Computed values

Q: What does r2SCAN give for MgB2H6 in P1?
A: The electron density of states mass is 3.5 m_e, the effective density of conduction states at 300 K is 1.6e+20 per cm³, the distance to the next conduction band is 0.21 eV, the hole density of states mass is 17 m_e, the effective density of valence states at 300 K is 1.8e+21 per cm³ and the distance to the next valence band is 0.03 eV.

Task: estimate the r²SCAN+U result for MgV6O14(OH)2·2H2O in P1.
Answer: volume 11.3 Å³ per atom

Q: What does r2SCAN give for La3Ga2Al in P4/mmm (remark: metallic, and in good metals electrons carry most of the heat)?
A: The bulk over shear modulus is 1.76, the longitudinal sound speed is 4.02 km/s, the transverse sound speed is 2.29 km/s, the mean sound speed is 2.54 km/s, the Debye temperature is 252 K and the minimum lattice thermal conductivity is 0.53 W/(m K).

Q: What does r²SCAN+U give for BaCo2(PO4)2 in P21/c?
A: The electron mass (along c) is 43 m_e.

Task: estimate the r2SCAN result for Sr5In5Si in P-6m2.
Answer: elastic constant (C11) 50.6 GPa, elastic constant (C12) 26.8 GPa, elastic constant (C13) 24.4 GPa, elastic constant (C33) 62.3 GPa and elastic constant (C44) 15.1 GPa

Task: estimate the r2SCAN result for HoFeGe2 in P21/m.
Answer: volume 18.0 Å³ per atom

Q: What does r²SCAN+rVV10 shifted to the HSE06 gap give for CaC2O4N4H6 in P21/c?
A: The refractive index at long wavelengths is 1.60, the electronic permittivity is 2.57, the refractive index at 589 nm is 1.62, the birefringence at long wavelengths is 0.123, the birefringence at 589 nm is 0.130 and the Abbe number is 59.

Task: estimate the r²SCAN+rVV10 result for Ce2H2BrCl3 in P3m1.
Answer: mean electron mass 30.00 electron masses

Q: What does r2SCAN give for Ca16Mg12Pd in Cm?
A: The electrons per atom (filled shells, Pd 4d) is 9.7 and the band centre from the Fermi level (filled shells, Pd 4d) is -2.83 eV.

Q: What does r²SCAN+U give for AgMnV2O7 in C2?
A: The hole mass (at 15° from [101]) is 2.2 m_e, the hole mass (along b) is 2.6 m_e and the hole mass (at 9° from [10−1]) is 4.3 m_e.

Q: What does HSE06 give for MgCrP2O7 in C2?
A: The calculated band gap is 4.14 eV.

Q: What does r2SCAN give for Ta2AgAl3 in P63/mmc?
A: The permittivity at 633 nm (ε1) is 8.2 and the permittivity at 633 nm (ε2) is 22.